DFT results

## ordered In2Te0.25Se0.25S0.5 in #25, m/n superlattice, m = 1, n = 1
HSE results
remark: doubtful
density of states within about 0.4 eV of the Fermi energy: 0.210 states/eV per atom

## HfBi2 in #129
r²SCAN results
calculated band-gap energy: 0.00 eV

## AgLaPd2Al2 in #164
N12 results
atomic volume: 19.1 Å3/atom

## CoNiIr4Si4 in P-3m1, 1 + 1 superlattice
HSE results
calculated band-gap energy: 0.00 eV

## WV2Re2Al in #44, m/n superlattice, m = 1, n = 1
GGA-PBEsol results
density of states within about 0.4 eV of the Fermi energy: 0.645 states/eV per atom

## PbAt2, sheet, two layers, turned 180°, At over a deeper At
HSE12 results
electron affinity χ: 3.71 eV

## V4MnCrAl2 in P-4m2, 1 + 1 superlattice
PET-OMat-S (machine-learned potential) results
B0: 145 GPa

## MoNi3Cu2Pd2 in #25, m/n superlattice, m = 1, n = 1
PET-OMat-S (machine-learned potential) results
Hill-averaged shear modulus GH: 54.51 GPa
Young's modulus (Voigt–Reuss–Hill average): 148.2 GPa
maximum phonon frequency at Γ (simulation cell): 248.7 cm-1
Poisson's ratio from the Hill-averaged bulk and shear moduli: 0.359
polycrystalline longitudinal sound velocity: 5.009 km s⁻¹
polycrystalline transverse sound velocity: 2.348 km s⁻¹

## Co2HfSiGe in I4mm, 3 + 3 superlattice
BEEF-vdW results
atomic volume: 14.0 Å3/atom

## Hf2CrCd in #123
r2SCAN+rVV10 results
atomic volume: 18.6 Å3/atom

## Sc6Ru4FeCo in #47, m/n superlattice, m = 1, n = 1
PET-OMat-S (machine-learned potential) results
B0: 111 GPa

## In in R-3m
SCAN+rVV10 results
density of states within about 0.4 eV of the Fermi energy: 0.382 states/eV per atom

## CVMo in #156, m/n superlattice, m = 3, n = 3
GGA-PBEsol results
E_form: -0.32 eV per atom

## WFe3 in #63
PET-OMat-S (machine-learned potential) results
B0: 194 GPa

## Ga2Se2Te in I41md
B3LYP results
strong-absorption onset (α = 10 μm⁻¹): 3.490 eV
reflectivity at 589 nm: 20.40 %
n at 589 nm: 2.648
Im(ñ) at 589 nm: 0.000
n at 193 nm: 2.385
Im(ñ) at 193 nm: 1.910

## MgAuB4 in #191, m/n superlattice, m = 1, n = 1
TM results
density of states within about 0.4 eV of the Fermi energy: 0.278 states/eV per atom